DFT results

Within r²SCAN, C on Si's site near the interface of SiO2 on 4H-SiC(11-20) (4.8 Å into the amorphous SiO2 from interface 2, at a site bonded to 4 O) (remark: one site in one model; shallow levels aren't counted) is found to have a stable charge across the gap of 4H-SiC of 0.00 e.